Computed values

r2SCAN gives a Ga atom (with a share of the trapped electrons; neighbours O at 1.84, 1.87, 1.90 and 1.91 Å; nearest metal In at 3.07 Å; 2.26 Å from the defect) at an O vacancy (charge 0; the missing O was bonded to 1 In, 1 Ga and 1 Zn; nearest metals In at 1.8 Å, Zn at 1.9 Å, Ga at 2.3 Å, In at 2.9 Å and In at 3.5 Å) in non-crystalline InGaZnO4 (remark: such values missed their lab check; a learned potential made the glass) a NQCC C_Q for Ga-71 of 32.4 MHz and an electric field gradient asymmetry parameter of 0.54.
r2SCAN with semicore states predicts that a Ga atom (bonded to 4 O at 1.81 to 1.94 Å) in amorphous In-Ga-Zn oxide (In:Ga:Zn = 1:3:2) (defect-free, quenched sample 4) (remark: such values missed their lab check; a learned potential made the glass) has a NQCC C_Q for Ga-71 of 29.5 MHz.
HSE06 on r2SCAN geometries gives a Ga atom (bonded to 4 O; 3.85 Å from the defect) at an O vacancy holding one H (charge +1; as H on metal; the missing O was bonded to 3 In; nearest metals In at 2.1 Å, In at 2.2 Å, In at 2.6 Å, Zn at 3.3 Å and Zn at 3.5 Å) in amorphous InGaZnO_x (In/Ga/Zn molar ratio 3/1/2) (remark: such values missed their lab check; a learned potential made the glass) a NQCC C_Q for Ga-71 of -9.3 MHz.
LAK on r2SCAN geometries gives a Ga atom (bonded to 4 O; 3.43 Å from the defect) (the higher in coupling of 2 such) at an O vacancy holding one H (charge -1; as H on metal; the missing O was bonded to 4 Ga; nearest metals Ga at 1.2 Å, Ga at 1.5 Å, Ga at 3.2 Å, Ga at 3.4 Å and Ga at 3.4 Å) in non-crystalline Ga2O3 (remark: such values missed their lab check; a learned potential made the glass; metals trap two of the electrons, and in HSE06 such forms are almost never as stable as charge +1) a NQCC C_Q for Ga-71 of 9.7 MHz.
HSE06 on r2SCAN geometries predicts that a Ga atom (neighbours O at 1.81, 1.81, 1.83 and 1.94 Å; nearest metal Zn at 2.79 Å; 2.73 Å from the defect) at an O vacancy (charge +2; the missing O was bonded to 2 Ga and 1 Zn; nearest metals Zn at 1.6 Å, Ga at 2.4 Å, Ga at 2.7 Å, Zn at 3.5 Å and Ga at 3.5 Å) in amorphous In-Ga-Zn oxide (In:Ga:Zn = 2:3:1) (remark: such values missed their lab check; a learned potential made the glass) has a NQCC C_Q for Ga-71 of 25.7 MHz and an electric field gradient asymmetry parameter of 0.56.
LAK on r2SCAN geometries predicts that a Ga atom (bonded to 4 O; 3.96 Å from the defect) at interstitial H (charge -1; as H on metal; nearest metals Zn at 1.7 Å, In at 1.9 Å, Zn at 2.5 Å, Ga at 3.0 Å and In at 3.1 Å) in amorphous InGaZnO_x (In/Ga/Zn molar ratio 3/1/1) (remark: such values missed their lab check; a learned potential made the glass; usually not the lowest form at this charge) has a NQCC C_Q for Ga-71 of 15.4 MHz.
HSE06 on r2SCAN geometries predicts that a Ga atom (bonded to 4 O; 3.59 Å from the defect) at interstitial H (charge -1; as a hydroxyl; nearest metals Ga at 2.5 Å, Ga at 2.5 Å, Zn at 2.6 Å, Zn at 2.7 Å and Ga at 3.1 Å) in non-crystalline Ga-Zn oxide of metal composition Ga:Zn = 2:1 (remark: such values missed their lab check; a learned potential made the glass; metals trap two of the electrons, and in HSE06 such forms are almost never as stable as charge +1; includes a lasting rearrangement of the glass) has a NQCC C_Q for Ga-71 of -14.5 MHz.
r2SCAN predicts that a Ga atom (bonded to 4 O; 3.80 Å from the defect) at interstitial H (charge +1; as a hydroxyl; nearest metals Ga at 2.5 Å, Zn at 2.6 Å, In at 2.7 Å, Zn at 2.8 Å and In at 3.0 Å) in amorphous InGaZnO_x (In/Ga/Zn molar ratio 2/1/1) (remark: such values missed their lab check; a learned potential made the glass; includes a lasting rearrangement of the glass) has a NQCC C_Q for Ga-71 of 11.5 MHz and an electric field gradient asymmetry parameter of 0.66.
HSE06 on r2SCAN geometries gives a Ga atom (bonded to 5 O; 3.79 Å from the defect) at an O vacancy holding one H (charge -1; as H on metal; the missing O was bonded to 2 Ga and 2 Zn; nearest metals Ga at 1.3 Å, Zn at 1.8 Å, Zn at 2.1 Å, Zn at 3.2 Å and Zn at 3.4 Å) in amorphous Ga-Zn oxide (Ga:Zn = 1:1) (remark: such values missed their lab check; a learned potential made the glass; metals trap two of the electrons, and in HSE06 such forms are almost never as stable as charge +1) a NQCC C_Q for Ga-71 of 21.7 MHz.
LAK on r2SCAN geometries predicts that a Ga atom (with a share of the trapped electrons; neighbours O at 1.83, 1.92 and 1.93 Å; nearest metal In at 2.58 Å; 2.47 Å from the defect) at interstitial H (charge -1; as a hydroxyl; nearest metals Zn at 2.4 Å, Ga at 2.5 Å, In at 2.5 Å, In at 3.0 Å and Ga at 3.2 Å) in amorphous In-Ga-Zn oxide (In:Ga:Zn = 2:2:1) (remark: such values missed their lab check; a learned potential made the glass; it may ionize in a larger cell; metals trap two of the electrons, and in HSE06 such forms are almost never as stable as charge +1; the sign means little, as η is near 1) has a NQCC C_Q for Ga-71 of 23.1 MHz and an electric field gradient asymmetry parameter of 0.85.
HSE06 on r2SCAN geometries gives a Ga atom (bonded to 4 O at 1.81 to 1.93 Å) in non-crystalline In-Ga oxide of metal composition In:Ga = 1:2 (pristine, quenched model 2) (remark: such values missed their lab check; a learned potential made the glass) a NQCC C_Q for Ga-71 of -23.6 MHz.
r2SCAN with semicore states predicts that a Ga atom (bonded to 4 O at 1.80 to 1.91 Å) in non-crystalline Ga-Zn oxide of metal composition Ga:Zn = 1:2 (pristine, quenched model 1) (remark: such values missed their lab check; a learned potential made the glass) has a NQCC C_Q for Ga-71 of 19.6 MHz.